First-principles data

compound & symmetry & case & functional & result \\
\hline
CaTh3C2 & I4/mmm & - & r²SCAN & ΔE$_f$ -0.12 eV/atom \\
(11-1) PbY$_8$In$_7$O$_{24}$ surface & P-1 & - & r²SCAN & surface energy 1.22 J/m^2 \\
Tl$_4$RhRu$_3$O$_{14}$ & R-3m & - & r²SCAN & K$_0$ 176 GPa \\
Fe$_5$Ga$_2$Si & I4/mmm & - & r²SCAN & net spin moment 0.00 μB/atom \\
CaMg$_4$O$_5$ & R-3m & - & r²SCAN & G-modulus 113 GPa; elastic modulus 271 GPa \\
CsLiZn$_3$Al$_2$Te$_7$ & P222$_1$ & - & HSE06+D3 & computed lowest direct bandgap 1.62 eV; computed SOC-corrected band gap 1.34 eV; theoretical density 5.15 g/cm3; formation energy with respect to competing phases 41 meV/atom \\
Tm2Ru3Ge5 & Ibam & (010) surface & r²SCAN & work function Φ 4.36 eV \\
Zn$_2$ZrTiN$_4$ & P3m1 & - & HSEsol & computed bandgap 2.45 eV \\
MoB$_2$O$_6$ & Pmn2$_1$ & - & r2SCAN+U & theoretical density 3.28 g/cm3; formation energy with respect to competing phases 33 meV/atom \\
LiTaO2 & R3m & - & PBEsol & ΔE$_f$ -2.44 eV/atom \\
InGa$_2$AlO$_6$ & Pna2$_1$ & - & r²SCAN & atomic volume 10.6 Å³ per atom \\
BaLu$_2$Te$_4$ & Pnma & - & r²SCAN & G-modulus 25 GPa; elastic modulus 62 GPa \\